| formula | symmetry | functional | average DOS within approximately ±0.4 eV of the Fermi level [states/eV per atom] |
|---|---|---|---|
| ZrTi3B2 | P-1 | DFT-PBEsol | 0.770 |